We ran DFT (LDA) on Ti6N (P-31m) and found that its ΔH_f is -0.7 eV/atom.

We ran PET-MAD-S 1.6 (machine-learned potential) on the Y-Li-Ag compound Y₃Li₂Ag (P4/mmm) and found that its ΔH_f is 0.0 eV/atom.

When the Ti-Zn-In compound Ti₃Zn₂In (Cmmm) is calculated with MACE-MPA-0 (machine-learned potential), the ΔH_f is -0.2 eV/atom.

We ran DFT (LDA) on Na₂YAgI₆ (sodium yttrium silver iodide) (R3) and found that its ΔH_f is -1.4 eV/atom.

We ran hybrid DFT (HSE06) on the V-Nb compound VNb₄ (C2/m) (remark: doubtful: it relaxed to a cell whose proportions differ from the given one's by over 8%) and found that its ΔH_f is 0.1 eV/atom.

When LiYS₂ (lithium yttrium sulfide) (I4₁/amd) is calculated with AM05, the ΔH_f is -2.0 eV/atom.

When the Zn-Zr-Sn compound ZnZr₂Sn (I4/mmm) is calculated with r²SCAN+SOC, the ΔH_f is -0.4 eV/atom.

We ran WC on MoSi₅Sn₆ (P3m1) (remark: doubtful: it includes the strain energy of another functional's geometry) and found that its ΔH_f is 0.4 eV/atom.

We ran DFT (LDA) on the Pt-Ru compound PtRu₃ (Pm3̄m) and found that its ΔH_f is 0.1 eV/atom.

We ran hybrid DFT (HSE06) on YMoN₃ (yttrium molybdenum nitride) (Ama2) and found that its ΔH_f is -0.9 eV/atom.

When Sc₂Rh₆B (scandium rhodium boride) (Fm3̄m) is calculated with hybrid DFT (HSE06), the ΔH_f is -1.0 eV/atom.

When Al₄HfTiO₁₀ (aluminum hafnium titanium oxide) (Amm2) is calculated with DFT (r2SCAN), the ΔH_f is -3.3 eV/atom.

We ran r²SCAN+rVV10 on TaNbPt4Al6 (I4/mmm) and found that its ΔH_f is -0.8 eV/atom.

When the W-Ta compound W₃Ta (R3̄m) is calculated with DFT (LDA) (remark: doubtful: it includes the strain energy of another functional's geometry), the ΔH_f is -0.1 eV/atom.

When Sc₂AsO (R3̄m) is calculated with DFT (r2SCAN), the ΔH_f is -2.2 eV/atom.

When InAuSb₂ (indium gold antimonide) (Cmmm) is calculated with DFT (r2SCAN), the ΔH_f is -0.1 eV/atom.

We ran PBEsol+D3(BJ)-ATM on CsK₂P (cesium potassium phosphide) (Fm3̄m) and found that its ΔH_f is -0.3 eV/atom.

We ran DFT (PBEsol) on InGa₂Ge (indium gallium germanide) (R3̄m) and found that its ΔH_f is 0.1 eV/atom.

We ran SevenNet-l3i5+D3(BJ) (machine-learned potential) on Ga₄SnBi₂Se (gallium tin bismuth selenide) (I4̄2m) and found that its ΔH_f is 0.0 eV/atom.

We ran hybrid DFT (HSE06) on Pb₂SnS₂Te (P3̄m1) and found that its ΔH_f is -0.4 eV/atom.

We ran DFT (r2SCAN) on the Sc-Pt compound ScPt₇ (Fm3̄m) and found that its ΔH_f is -0.6 eV/atom.

We ran r²SCAN+rVV10 on Pb₇CdTe₈ (lead cadmium telluride) (Pmmm) (remark: doubtful: it includes the strain energy of another functional's geometry) and found that its ΔH_f is -0.5 eV/atom.

When Ag₃PO₄ (I4̄2m) is calculated with hybrid DFT (HSE06), the ΔH_f is -1.1 eV/atom. Measurements on Ag3PO4 (cubic, P-43n) find a formation enthalpy of -990 kJ/mol (298 K).

We ran LAK on the Mg-Nb-Ir compound Mg₃NbIr₄ (P4/mmm) and found that its ΔH_f is -0.7 eV/atom.